Computed values

r2SCAN+U predicts that V3Sr2O8 (#12) has a modulus of rigidity (G) of 45.0 GPa, a Young modulus of 120 GPa, a ν of 0.33, a mass density of 4.46 g/cm³, a hydrostatic bulk modulus of 116 GPa and an A^U of 0.87.
r2SCAN gives GaPd4Sc2Si (#38) an interband ε2 at 0.5 eV of 32, an interband ε2 at 0.75 eV of 31, an interband ε2 at 1 eV of 35, an interband ε2 at 1.25 eV of 30, an interband ε2 at 1.5 eV of 25 and an interband ε2 at 2 eV of 16.